When KNaLi2Be4P4 [C2/m] is calculated with PBEsol, the Voigt–Reuss–Hill shear modulus is 39.44 GPa, the isotropic Young's modulus in the Voigt–Reuss–Hill (VRH) scheme is 94.57 GPa, the ω$_{max}$(Γ) of the simulation cell is 671.8 cm⁻¹, the ΔH$_{mix}$ relative to NaLiBe$_2$P$_2$ (P-3m1) and KLiBe$_2$P$_2$ (P-3m1) is 10.12 meV atom⁻¹, the polycrystalline Poisson's ratio ν (Hill average) is 0.199 and the longitudinal wave velocity of the polycrystalline aggregate is 7.167 km s⁻¹.
We ran HSE06 on monoclinic ordered Rb$_{0.75}$Li$_{0.25}$I$_2$ [Cm, no. 8] (remark: doubtful) and found that its electron effective mass m* is 0.68 m₀.
We ran r²SCAN on GaAl3P2As2 [Cmm2] and found that its ω$_{max}$(Γ) of the simulation cell is 421.9 cm⁻¹.
When Sc2AlN3 [Immm] (at 5 GPa) is calculated with HSE06, the volume is 10.2 Å³ per atom.